Compound; Symmetry; Case; Theory; Remark; Result
hexagonal AlTiLa3S7; P6_3; bromine atom occupying a sulfur lattice site (site 3 of 3), 1 out of 14; OFR2; doubtful; spin polarization near EF 34.08 %
(10-10) hexagonal ZnMn2C surface; P6_3/mmc; 7.3 Å thick film; HSE06; doubtful; spin polarization near EF -12.60 %
tetragonal Fe2UP2; P4/nmm; -; AM05; -; "spin polarization near EF 20.91 %; maximum atom-resolved spin moment 0.393 Bohr magnetons"
cubic VCa6O8; Fm-3m; copper atom occupying a calcium lattice site, 1 out of 12; r2SCAN; -; "spin polarization near EF 94.84 %; net magnetic moment of the simulation cell (spin only) 1 Bohr magnetons; maximum atom-resolved spin moment 0.588 Bohr magnetons"
cubic FeBaO3; -; -; r2SCAN; doubtful; spin polarization near EF 14.42 %
rhombohedral Ni4SrO8; R-3m; nitrogen atom occupying a nickel lattice site (site 1 of 2), x_N = 6.25%; r2SCAN; -; "spin polarization near EF 48.34 %; net magnetic moment of the simulation cell (spin only) 6.996 Bohr magnetons"
cubic InNi4Tm; F-43m; neutral thulium vacancy, supercell size: 24 atoms; r2SCAN; -; "spin polarization near EF -38.52 %; maximum atom-resolved spin moment 1.703 Bohr magnetons"
FeCoNiB3; Cm; Li substituting for Ni (site 2 of 2), 1 in 6; r2SCAN; doubtful: the cells may be in different spin or electronic states, so their differences needn't come from the stated change; "spin polarization near EF -8.40 %; net magnetic moment of the simulation cell (spin only) 9.932 Bohr magnetons; maximum atom-resolved spin moment 1.745 Bohr magnetons"
(100) tetragonal FeCd4OSe4 surface; I-4; 18.1 Å thick film; r2SCAN; -; "spin polarization near EF -92.17 %; maximum atom-resolved spin moment 3.422 Bohr magnetons"
CuPtF6; P-31c; neutral Cu interstitial, 48-atom cell; r2SCAN; -; "spin polarization near EF -99.94 %; net magnetic moment of the simulation cell (spin only) 5 Bohr magnetons; maximum atom-resolved spin moment 0.749 Bohr magnetons"
6R-TaS2; -; manganese atom occupying a tantalum lattice site (site 1 of 2), 1 out of 8; HSE06; doubtful; "spin polarization near EF -14.17 %; net magnetic moment of the simulation cell (spin only) 7.808 Bohr magnetons"
Co2NiAl4; R3m; (11-20) surface, 4.1 Å film; HSE06; doubtful; spin polarization near EF 5.57 %
LaNiO3; R-3c; Fe substituting for Ni, 1 in 8; r²SCAN+rVV10; -; "spin polarization near EF 89.01 %; net magnetic moment of the simulation cell (spin only) 12 Bohr magnetons; maximum atom-resolved spin moment 3.325 Bohr magnetons"
RbMnVBr6; P312; -; r²SCAN+rVV10; -; "spin polarization near EF 100 %; maximum atom-resolved spin moment 4.562 Bohr magnetons"
MnPt6Zn5; Cmmm; (010) surface, 6.0 Å film; r2SCAN; not the ground state; "spin polarization near EF 10.60 %; maximum atom-resolved spin moment 4.079 Bohr magnetons"
Ti3Fe8Al; R3m; neutral Ti vacancy (next to 1 Al, 12 Fe and 3 Ti), 36-atom cell; r2SCAN; doubtful; "spin polarization near EF -0.53 %; net magnetic moment of the simulation cell (spin only) 39.24 Bohr magnetons; maximum atom-resolved spin moment 2.209 Bohr magnetons"